Q: What does DFT (r2SCAN) give for Y₂O₂Te (yttrium oxytelluride) (Fddd, #70) (at 300 K)?
A: The lattice contribution to the thermal conductivity parallel to a is 5.5 W m⁻¹ K⁻¹, the κ_L along b is 4.0 W m⁻¹ K⁻¹ and the c-axis phonon thermal conductivity k_ph is 5.2 W m⁻¹ K⁻¹.

Q: What does DFT (r2SCAN) give for Be₅Te₃Se₂ (I4̄m2, #119) (at 600 K)?
A: The lattice contribution to the thermal conductivity parallel to a is 19 W m⁻¹ K⁻¹, the κ_L along b is 19 W m⁻¹ K⁻¹ and the c-axis phonon thermal conductivity k_ph is 10 W m⁻¹ K⁻¹.